First-principles data

## h-BN (space group P63/mmc, #194), vacancy–hydrogen complex (V(N)–H(i)), at the measured lattice, charge +1, spin 1/2, about Cs symmetry, nucleus: B with 3 N at 1.42 to 1.45 Å, 2.5 Å from the atom with the most spin
r²SCAN on HSE06 geometries results
remark: this charge is never the stable one
nuclear quadrupole coupling constant of ¹¹B: 3.76 MHz
local spin population from Voronoi analysis: 0.007 electrons